Computed values

When *CH3CH(CH3)CH2C(CH3)CH3 → *CH3CH(CH3)CHC(CH3)CH3 + *H over Ru(0001) is calculated with optB88-vdW//rev-vdW-DF2 (remark: not checked against measurements), the reaction energy relative to isolated adsorbed species, without coadsorbate interactions is -0.42 eV.

When N2(a) → 2 N(a) over Rh(111) predosed with O to 9.9 atoms/nm² (1.01 nm² cell) is calculated with r2SCAN+rVV10//rev-vdW-DF2 (remark: the same calculation in rev-vdW-DF2 missed its lab check on clean surfaces' barriers; the layer rearranges into a higher form than its reference, and a lower one may exist; the barrier may be too high, as the path starts above the reactants' lowest state; the search may have missed a lower arrangement of the layer; the slab's lower magnetic state isn't used), the reverse activation energy relative to the separately adsorbed products is 1.48 eV.

We ran PBEsol on Sb_3 cluster on the clean GaN(10-10) surface (lowest form found, unreacted with the surface) (remark: the same calculation in r2SCAN+rVV10 missed its lab check) and found that its energy gain per atom on clustering of isolated adatoms (positive if clustering is favorable) is 0.79 eV, its adatom detachment energy (one atom, final state an isolated adatom) is 0.64 eV and its per-atom atomization energy of the supported cluster, to free atoms and the bare surface is 3.21 eV.

When gaseous ReO3Br (name: bromotrioxorhenium) is calculated with B2GP-PLYP-D3(BJ)//ωB97X-D3(BJ) (remark: not checked against measurements), the IP_ad is 11.91 eV, the vertical electron affinity (VEA) is 1.18 eV, the electron affinity E(optimized neutral) − E(optimized anion) is 1.71 eV and the vertical detachment energy (VDE) of the anion is 2.09 eV.